Formula, Symmetry, Method, Result
Ca5LaPt6, Cmmm, DFT-r2SCAN, "ε″ (interband, 0.5 eV) 24; ε″ (interband, 0.75 eV) 30; ε″ (interband, 1 eV) 49; ε″ (interband, 1.25 eV) 38; ε″ (interband, 1.5 eV) 31; ε″ (interband, 2 eV) 18"
TaVSe3, "C2/m, #12", r2SCAN+rVV10, average QTAIM atomic volume of Ta 14.2 Å³; average QTAIM atomic volume of V 10.5 Å³; average QTAIM atomic volume of Se 26.8 Å³
ZnScVO4, "C2/m, #12", r2SCAN+U shifted to the HSE06 gap, long-wavelength refractive index 2.03; ε_inf 4.11; real part of the complex refractive index at 589 nm 2.08; birefringence in the long-wavelength limit 0.034; birefringence (λ = 589 nm) 0.041; constringence 24
ScNb2Mn3, "P4/mmm, #123", DFT-r2SCAN, shortest Nb–Mn distance 2.64 Å; shortest Sc–Mn distance 3.04 Å
SrCu4Zn8, "I4/mmm, #139", DFT-r2SCAN, unscreened Drude plasma energy 5.43 eV; minimum unscreened ħω_p over polarizations 5.34 eV; energy of the lowest plasmon mode 11.98 eV; −ε′/ε″ (633 nm) 1.1; solar absorptivity of the opaque material 23 %; light transmittance τ_v of a 10 nm layer 27 %
Ba2Co(SeO3)2Cl2, Pnnm, r2SCAN+U shifted to the HSE06 gap, long-wavelength refractive index 1.84; ε_inf 3.37; real part of the complex refractive index at 589 nm 1.86; birefringence in the long-wavelength limit 0.068; birefringence (λ = 589 nm) 0.074; constringence 42
C12H10BiCl3N2, "P-1, #2", r2SCAN+rVV10 shifted to the HSE06 gap, optical absorption edge at 1 μm⁻¹ (direct transitions only) 3.18 eV; theoretical onset–gap separation (E_onset − E_gap) 0.05 eV; optical absorption edge at 10 μm⁻¹ (direct transitions only) 3.19 eV; optical absorption coefficient for vertical transitions at a wavelength of 589 nm 0.00 per μm; photovoltaic efficiency limit of a 0.5 μm film from direct optical transitions 2.9 %
CaCu2AlSi, "Imm2, #44", DFT-r2SCAN, "ε″ (interband, 0.5 eV) 24; ε″ (interband, 0.75 eV) 17; ε″ (interband, 1 eV) 11; ε″ (interband, 1.25 eV) 12; ε″ (interband, 1.5 eV) 18; ε″ (interband, 2 eV) 14"
SrNbH5, "Pnnm, #58", DFT-r2SCAN, zz component of the Sr electric-field-gradient tensor in its principal axis system -3.44 ×10²¹ V/m²; strontium electric field gradient (EFG) asymmetry parameter 0.66; abs(C_Q) for Sr 25.4 MHz; position of the highest-frequency peak in the strontium NQR spectrum 4.07 MHz; zz component of the Nb electric-field-gradient tensor in its principal axis system -4.71 ×10²¹ V/m²; niobium electric field gradient (EFG) asymmetry parameter 0.20
orthorhombic perovskite NaUO3, -, r2SCAN+U, effective mass of electrons along the crystallographic c axis 2.9 m_0; effective mass of electrons along the crystallographic a axis 3.0 m_0; m_e*[010] 3.2 m_0
Sc2AuAl, "P4/mmm, #123", DFT-r2SCAN, spectral width of the hyperbolic regime 0.00 eV; average imaginary part of the interband relative permittivity (800–2500 nm) 26
ZrPt9Zn2, "P4/mmm, #123", DFT-r2SCAN, "ħω_p 4.49 eV; root-mean-square Fermi velocity 4.11 ×10⁵ m/s; ρλ 10.8 ×10⁻¹⁶ Ω m²; lowest free-carrier plasma energy 3.34 eV; ω_p,max 4.97 eV; ρ × λ (best axis) 8.82 ×10⁻¹⁶ Ω m²"